DFT results

Q: What does RPBE//rev-vdW-DF2 give for the reaction Mo((CH3)3CN)2Cl2* + BH2* → Mo((CH3)3CN)2Cl* + BH2Cl* on Mo(110) (remark: this method puts whole depositions too far uphill)?
A: The reaction energy relative to isolated adsorbed species, without coadsorbate interactions is 0.71 eV.

Q: What does HSE06-D3(BJ)//r2SCAN+rVV10 give for the etch step HBr(g) → Br (on 1 Al) + H (on 1 O) (HBr splitting its H-Br bond, starting over Al and O) on amorphous Al₂O₃ with an areal fluorine density of 7.2 atoms/nm² (1.11 nm² cell) (remark: not checked against measurements; one patch of a glass that a learned potential made; the surface is metastable, as it has a lower form)?
A: The energy change on adsorption of the intact reactant (negative if bound) is -0.68 eV.

Q: What does HSE06 on r2SCAN geometries give for a Zn atom (bonded to 4 O; 3.15 Å from the defect) at interstitial H (charge -1; as H on metal; nearest metals Zn at 1.6 Å, Zn at 1.7 Å, Zn at 2.5 Å, Zn at 2.9 Å and Zn at 3.1 Å) in low-density amorphous InGaZnO₄ (5.53 g/cm³) (remark: such values missed their lab check; a learned potential made the glass; usually not the lowest form at this charge; includes a lasting rearrangement of the glass)?
A: The ⁶⁷Zn quadrupole coupling C_Q (eQV_zz/h) is -24.0 MHz.

Q: What does DFT-r2SCAN give for a vanadium dopant on a hafnium site in monoclinic hafnia (charge +1) (remark: such values missed their lab check)?
A: The initial-state ΔE_B(O 1s), defective minus perfect crystal, for a single atom 1.8 Å from the defect centre (lower signed value of 2 site types there) is 1.24 eV, the O 1s BE(defective) − BE(pristine), initial state only, single atom, higher-valued of 2 kinds of site at 1.8 Å from the defect centre is 1.63 eV, the initial-state ΔBE(O 1s) w.r.t. perfect crystal (one atom at r = 2.0 Å from defect center, 3rd highest value of 3 site types at this r) is 0.46 eV, the initial-state ΔE_B(O 1s) w.r.t. perfect crystal (one atom at r = 2.0 Å from defect center, 2nd highest value of 3 site types at this r) is 0.57 eV, the initial-state O 1s ΔBE referenced to the defect-free host (1 atom, distance to defect center 2.0 Å, algebraic maximum over 3 nonequivalent sites at that distance) is 0.73 eV and the initial-state ΔE_B(O 1s), defective minus perfect crystal, for a single atom 2.4 Å from the defect centre (lower signed value of 2 site types there) is -0.05 eV.

Q: What does harmonic transition-state theory on rev-vdW-DF2 give for the reaction HCl* → Cl* + H* on Si-terminated C54-TiSi2(111) precovered with 7.3 Cl per nm² (1.36 nm² cell) (remark: this method missed its lab check on clean surfaces' barriers; the layer has a lower arrangement that the search missed; the surface itself rearranges; counts from the reactant's rearranged layer; the top may be too high, as its layer is in a higher form than the reactant's; may include a further rebuilding of the surface)?
A: The log₁₀ of the reaction probability per gas-surface collision at 300 °C, without blocking by the layer is -2.7.

Task: estimate the ωB97M-V//ωB97X-D3(BJ) result for the gas-phase electron-impact dissociative ionization OsCl + e⁻ → Cl⁺ + Os + 2e⁻ (remark: not checked against measurements; includes a large, rough spin-orbit shift).
Answer: thermodynamic threshold (T = 0 K) 16.51 eV

Q: What does HSE06-D3(BJ)//r2SCAN+rVV10 give for the reaction N-H* + Ru(EtCp)(dmpd) → N-Ru(EtCp)* + Hdmpd (Ru(EtCp)(dmpd) = (2,4-dimethylpentadienyl)(ethylcyclopentadienyl)ruthenium) at a full inhibitor layer of butanal (bound by butanal → C4H8O*; 0.9 per nm²) on amorphous Si₃N₄ with 4.3 NH₂ and 4.3 NH per 100 Å² of surface (1.16 nm² cell) (remark: not checked against measurements; from a constrained structure, not a true saddle; its edge-sharing tetrahedra may be unusually reactive; one patch of a glass that a learned potential made; the slab has a lower form)?
A: The TS energy relative to separated reactants is 0.59 eV and the TS energy on the inhibited surface relative to that on the uninhibited surface, each at its best site is 0.35 eV.

Task: estimate the RPBE on rescaled rev-vdW-DF2 geometries result for the Ta_Rh defect 2.3 Å beneath the Al/Rh-terminated (110) surface of RhAl (remark: the same calculation in rev-vdW-DF2 missed its lab check on pure metals).
Answer: E_f(Ta_Rh) with respect to solid Ta and Rh 2.57 eV and seg. energy (ref. like site at depth 4.3 Å, negative favors this site) -0.86 eV

Q: What does LAK with a full core hole on r2SCAN geometries give for the mean spectrum of 8 random O atoms in amorphous In-Ga-Zn-O (In:Ga:Zn = 1:3:2) (defect-free, quenched sample 2, 1 eV broadening, energy scale calibrated to ZnO's measured peak) (remark: such values missed their lab check; a learned potential made the glass)?
A: The O K-edge absorption threshold (taken at a cross-section of 0.25 Mb) is 532.40 eV, the normalized first moment of the O K-edge XAS spectrum over 528–548 eV is 538.57 eV and the O K-edge XAS peak position (only peak) is 534.6 eV.

Task: estimate the HISS result for the nitrogen interstitial (Nᵢ) in c-silicon (net spin 1 μB at charge 0 and 0 μB at charge -1, in a metastable form at charge 0) (remark: such values missed their lab check).
Answer: FWHM at 0 K of the luminescence from electron capture by a centre of charge 0 0.13 eV and emission FWHM at 0 K for hole capture in charge state -1 0.11 eV

Task: estimate the ωB97M-V//ωB97X-D3(BJ) result for the ligand redistribution MoI₄(g) + BH₃(g) → MoHI₃(g) + BH₂I(g) (remark: not checked against measurements).
Answer: ΔH of reaction at 298 K 46.3 kJ/mol, reaction Gibbs energy Δ_rG at 100 °C and 1 bar 31.0 kJ/mol, reaction Gibbs energy Δ_rG at 200 °C and 1 bar 26.1 kJ/mol, reaction Gibbs energy Δ_rG at 300 °C and 1 bar 21.1 kJ/mol and reaction Gibbs energy Δ_rG at 400 °C and 1 bar 15.8 kJ/mol

Q: What does DFT-r2SCAN give for ZrO₂ (zirconium dioxide) (P4₂/nmc) (tetragonal structure, in tension along [001], other stresses relaxed) (remark: not checked against measurements; approximate; only a few wavevectors were tested)?
A: The true stress at the onset of the first instability (elastic) is 8.14 GPa and the critical engineering tensile strain ε_c for the first lattice instability is 3.5 %.

Task: estimate the scalar-relativistic LDA result for an isolated pair of neutral C and Si atoms (lowest electronic state found, relative to the separate atoms) (remark: not checked against measurements).
Answer: interaction energy at a separation of 0.3 Å 913.0 eV, interaction energy at a separation of 0.35 Å 635.3 eV, interaction energy at a separation of 0.4 Å 450.1 eV, interaction energy at a separation of 0.45 Å 324.8 eV, interaction energy at a separation of 0.5 Å 238.8 eV and interaction energy at a separation of 0.6 Å 136.6 eV

Q: What does optB88-vdW//rev-vdW-DF2 give for atomic Mo adsorbed on Si-terminated hexagonal MoSi2(10-11) (remark: the same calculation in rev-vdW-DF2 missed its lab check)?
A: The formation energy referenced to solid Mo is 0.98 eV.

Q: What does HSE06 on r2SCAN+rVV10 geometries give for monoclinic (P21/c) ZrO2 with Fe on 18.8% of the cation sites and compensating vacancies on 4.69% of the O sites (stress-free, one quasi-random Zr26Fe6O61 cell) (remark: not checked against measurements; an electronic state is unsure)?
A: The ΔE_HOMO relative to the polar Pca2_1 phase, aligned at the anions is -0.03 eV and the CBM position referenced to the CBM of the polar Pca21 phase, using anion alignment is -0.04 eV.

Q: What does ωB97X-D3(BJ) give for the transition state of the gas-phase reaction MoH2Cp2 + B(OH)(OSiH3)2 → MoH(OB(OSiH3)2)Cp2 + H2 (singlet path; second reactant: a molecular model of boron's hydroxyl; surface modeled: silica)?
A: The hydrogen–hydrogen separation in the developing bond is 0.79 angstrom and the Mayer bond order of the forming H-H bond is 0.79.

Task: estimate the binary-encounter-Bethe (BEB) theory on Hartree-Fock orbitals with an ωB97M-V threshold result for gaseous TiCpMe2 (name: (cyclopentadienyl)dimethyltitanium) (remark: not checked against measurements; Hartree-Fock's electronic state may differ from DFT's).
Answer: k_ion (Maxwellian electrons, k_BT = 2 eV) 1.4e-15 m³/s, k_ion (Maxwellian electrons, k_BT = 3 eV) 7.5e-15 m³/s, k_ion (Maxwellian electrons, k_BT = 5 eV) 3.7e-14 m³/s and k_ion (Maxwellian electrons, k_BT = 10 eV) 1.6e-13 m³/s

Q: What does DD-RSH-CAM give for a barium dopant on a scandium site (Ba_Sc) in ordered Sc₀.₁₂₅Al₀.₈₇₅N (Cm) (an ordered alloy)?
A: The d_min(Ba–N), q = +2 is 2.34 angstrom, the Ba displacement from the ideal lattice site, charge state +2 is 0.04 angstrom, the d_min(Ba–N), q = +1 is 2.34 angstrom, the Ba displacement from the ideal lattice site, charge state +1 is 0.20 angstrom, the d_min(Ba–N), q = 0 is 2.33 angstrom and the Ba displacement from the ideal lattice site, charge state 0 is 0.23 angstrom.

Task: estimate the DFT-PBEsol result for anatase-phase TiO₂ with 2 Ti replaced by La and 2 O replaced by F in a cell of 8 formula units (lowest arrangement found, stress-free, space group P-1, the ideal anatase cell's axes a ≤ b, single domain at 0 K and fixed strain) (remark: the same calculation in r2SCAN+rVV10 missed its lab check; the anatase cell is partly reconstructed).
Answer: smallest eigenvalue of the static dielectric tensor 21.2, middle eigenvalue of the static dielectric tensor 49.3 and max. principal static k-value 70.9

Task: estimate the ωB97X-D3(BJ) result for gaseous MoMe(CO)3⁻ (singlet, anion of: tricarbonyl(methyl)molybdenum).
Answer: Hirshfeld charge of the molybdenum atom 0.32 e, methyl ligand charge (Hirshfeld) -0.39 e and net Hirshfeld charge of each carbonyl (CO) ligand -0.31 e

Q: What does rev-vdW-DF2 give for a ferromagnetic Co(0001) slab with one Si-for-Co substitution 4.0 Å below the surface?
A: The height h of Si above the top atoms of the bare surface is -3.97 angstrom, the Si displacement from the ideal lattice site is 0.00 angstrom, the nearest Si–Co separation is 2.45 angstrom, the AIM atomic charge q_Si is 0.20 e, the change in the slab's magnetic moment is -3.4 μB and the largest atomic displacement in the host lattice is 0.02 angstrom.

Q: What does DFT-r2SCAN give for an aluminum dopant on an yttrium site (Al_Y) in bixbyite yttria (in its lowest form at each charge) (remark: the supercell may bias an open shell's anisotropy; unreliable, as a carrier is only weakly bound; not checked against measurements)?
A: The algebraically smallest eigenvalue of P_ij, the elastic dipole tensor, in the -1 charge state with E_F at the valence-band edge (positive if the crystal expands) is -12.2 eV, the middle principal elastic dipole moment at charge -1, Fermi level at VBM (sign convention: positive expands the crystal) is -9.1 eV and the largest principal value of the elastic dipole tensor in charge state -1 with the Fermi level at the VBM (positive for lattice expansion) is -6.2 eV.

Q: What does rev-vdW-DF2 give for the reaction cyclo[C(CH3)(O)CHCHCHCH]* → CH3C(O)CHCHCHCH* on Ir(211)?
A: The r‡(C–C), breaking bond is 2.08 angstrom, the ν‡ (magnitude of the imaginary frequency, fixed slab) is 426 1/cm, the q_ads(TS), net Bader charge is -0.49 e and the ΔZPE‡ (forward) is -0.09 eV.

Q: What does DFT-r2SCAN give for columnar-ordered Sc-substituted wurtzite AlN (Sc on 41.7% of cation sites, filled columns parallel to the c axis) (stress-free, Al28Sc20N48 cell)?
A: The stiffened longitudinal acoustic velocity along c is 8.57 km s⁻¹.

Q: What does r2SCAN+rVV10 give for a shorted capacitor of polar (Pca21) Hf0.5Zr0.5O2 (001) between Zr(0001) electrodes (8 cation planes thick, ordered alloy, hcp Zr strained to fit the film, abrupt single-domain model, polarization counted from cubic fluorite, planes counted from the interface that the polarization points away from) (remark: not checked against measurements; the electrode is strained by up to 6.6%; an electrode reconstructed)?
A: The average cation Bader charge in cation layer 1 is 2.23 e, the average cation Bader charge in cation layer 2 is 2.66 e, the average cation Bader charge in cation layer 3 is 2.67 e, the average cation Bader charge in cation layer 4 is 2.67 e, the average cation Bader charge in cation layer 5 is 2.67 e and the average cation Bader charge in cation layer 6 is 2.67 e.

Q: What does HSE06+rVV10 on r2SCAN+rVV10 geometries give for single Al atom on freestanding 1H-MoS₂ monolayer with an S divacancy formed by removing the top and bottom S atoms of one column (remark: not checked against measurements; assumes that the spin changes freely)?
A: The activation energy for penetration of the sheet from the site where it lands is 2.36 eV.

Q: What does rev-vdW-DF2 give for pyridine adsorbed on bare RuAl(110) (coverage 1.00 per nm², intact) (remark: the same calculation in r2SCAN+rVV10 missed its lab check)?
A: The E_ad (negative values indicate attraction to the surface) is -1.90 eV.

Task: estimate the ωB97M-V/C-PCM//B3LYP-D4 result for NH₃-assisted hydrolysis of the Si–N bond in the silicon nitride cluster model SiF₃-N(SiH₃)₂ in aqueous solution (3 further explicit waters, etchant at 1 mol/L, associative path) (remark: this method missed its lab check; in ωB97M-V/SMD it lies below a neighboring minimum, so is no barrier from that side).
Answer: ΔG‡ of TS2 (2 H transfers) measured from the separated reactants at 25 °C 7.3 kJ/mol

Task: estimate the DFT-r2SCAN result for Sr_i in amorphous Al₂O₃ (charge +2, mean over cells' lowest sites) (remark: a learned potential made the glass).
Answer: Bader effective charge of Sr, positive for electron loss 1.63 e and total magnetisation 0 Bohr magnetons

Q: What does r2SCAN-D4//ωB97X-D3(BJ) give for the gas-phase dissociative electron attachment e⁻ + InCl2(NEtMe) → InCl2 + NEtMe⁻ (remark: not checked against measurements)?
A: The thermodynamic threshold (T = 0 K) is 1.59 eV.

Q: What does DFT-PBEsol give for polar orthorhombic (Pca21) ZrO₂ with Y on 6.25% of the cation sites and Ta on 6.25% of the cation sites (stress-free, one quasi-random Zr28Y2Ta2O64 cell, uniform polarization reversal through the tetragonal structure) (remark: not checked against measurements)?
A: The energy barrier for polarization reversal is 36.8 meV per formula unit, the energy of the switched state relative to the initial state, with the dopant sites unchanged is -3.4 meV per formula unit and the P_sp (half the switching charge along c) is 53.7 μC/cm2.

Task: estimate the r2SCAN+rVV10 result for the reaction PhNMe2 → C8H10N* + H* (by C-H scission, with the H going to the surface's N; PhNMe2 = N,N-dimethylaniline) on bare TiN(100) (1.16 nm² cell).
Answer: d_TS(H–N) of the bond formed in the reaction 1.26 angstrom, C–H separation at the saddle point for the bond that breaks 1.56 angstrom and lower bound on the saddle-point imaginary frequency 1251 1/cm